[DFT-r2SCAN] phosphorus pentaselenide (P-1), treated as non-magnetic: formation energy = -0.03 eV per atom
[DFT-r2SCAN] BaKr2F6 (C2/m): formation energy = -1.39 eV per atom
[DFT-HSE06] Na3Ni(AsO4)(CO3) (P21/m): formation energy = -1.70 eV per atom
[r²SCAN+U] TiInO3 (P2_1/c): formation energy = -2.61 eV per atom
[r²SCAN+rVV10] In2PdSe4 (P-1): formation energy = -0.50 eV per atom
[DFT-r2SCAN] Ni2TaSi (P21): formation energy = -0.59 eV per atom
[DFT-r2SCAN] zinc-blende GeC (F-43m): formation energy = 0.37 eV per atom
[DFT-r2SCAN] ZnGa2GeN4 (Cmc21): formation energy = -0.48 eV per atom
[DFT-PBEsol] V2CoN3 (Amm2): formation energy = -0.77 eV per atom
[DFT-r2SCAN] Ga7ZnAu4 (P-43m): formation energy = -0.22 eV per atom
[DFT-r2SCAN] PdFe3 (Pm-3n): formation energy = -0.01 eV per atom
[r²SCAN+U] CaFe2O3 (Pmmn): formation energy = -2.02 eV per atom
[r²SCAN+rVV10] Ga2NbTaAs6 (Cm), treated as non-magnetic: formation energy = -0.31 eV per atom
[DFT-r2SCAN] Sc2Cd2O5 (C2/m): formation energy = -2.66 eV per atom
[r²SCAN+rVV10] zirconium(IV) carbonate (P4_2/nmc): formation energy = -2.08 eV per atom
[rev-vdW-DF2] (CH3Cl)2(Cl2) (P2_1/c): formation energy = -0.25 eV per atom